Simulation summary

Calculations on a vacancy on the zinc sublattice in GaZn2PN4 (space group I-4, #82) (site 2c at 0 0.5 0.25) with DFT-HSE06 yield a transition level above valence band (-1/-2) of 1.27 eV and a transition level below conduction band (-1/-2) of 2.61 eV.

With r²SCAN with HSE06 band edges, we obtain for fluorine on the sulfur site in NiCuSbS3 (space group P212121, #19) (site 4a at 0.21 0.13 0.91) an emission width at 300 K (hole capture at charge 0) of 0.22 eV.

Calculations on the (331) surface of Cu3AsO4 (space group P-43m, #215) (terminated by 2 Cu (out of Cu3As), with O and O beneath) with DFT-r2SCAN yield a work function of 5.00 eV.

With DFT-HSE06, we obtain for the (10-1) surface of CuTi2O2(PO4)2 (space group P21/c) (ending in TiO2 over O, from the bulk band edges) an electron affinity of 4.59 eV.

With r²SCAN with HSE06 band edges, we obtain for chlorine on the oxygen site in Zn2MgO3 (space group Imm2, #44) (site 4d at 0 0.17 0.75, in the growth that favours it most) a formation energy with Fermi level at valence band top (charge +1) of -1.51 eV and a formation energy with Fermi level at valence band top (charge 0) of 1.63 eV.

Calculations on the (110) surface of L12 In3U (terminated by 2 In, with UIn beneath) with DFT-r2SCAN yield a work function of 4.01 eV.

Calculations on BiRuO5 (space group P1) with r²SCAN+rVV10 yield an exfoliation energy of 16.5 meV/Å², an exfoliation energy of 35 meV/atom and a layer ionisation energy of 6.95 eV.

With r²SCAN+rVV10 with HSE06 band edges, we obtain for a selenium interstitial in CdMg2Se3 (space group Cc, #9) a transition level above valence band (+2/+1) of 0.62 eV, a transition level below conduction band (+2/+1) of 2.26 eV, a transition level above valence band (+1/0) of 0.64 eV, a transition level below conduction band (+1/0) of 2.25 eV, a transition level above valence band (0/-1) of 2.74 eV and a transition level below conduction band (0/-1) of 0.15 eV.

With r²SCAN+U, we obtain for the (10-14) surface of FeInB2O6 (space group R-3, #148) (O-terminated, with O and FeInB2O2 beneath) a filled surface states above valence top of 0.56 eV and a tensile surface stress averaged over directions of 2.0 N/m.

With PBE0, we obtain for lanthanum on the hafnium site complexed with lanthanum on the hafnium site in monoclinic hafnium oxide (space group P21/c, #14) a binding energy (positive if they attract) (La_Hf(-1) + La_Hf(-1) → La_Hf–La_Hf(-2)) of -0.07 eV.

Calculations on the (10-10) surface of Li8TaNb7O24 (space group R3) (ending in 4 O over Li4TaNb3O4, from the bulk band edges) with DFT-HSE06 yield an ionization energy of 8.46 eV.

Calculations on the (111) surface of gamma′-tetrairon nitride (N-terminated, with 4 Fe beneath) with DFT-r2SCAN yield a work function of 5.61 eV.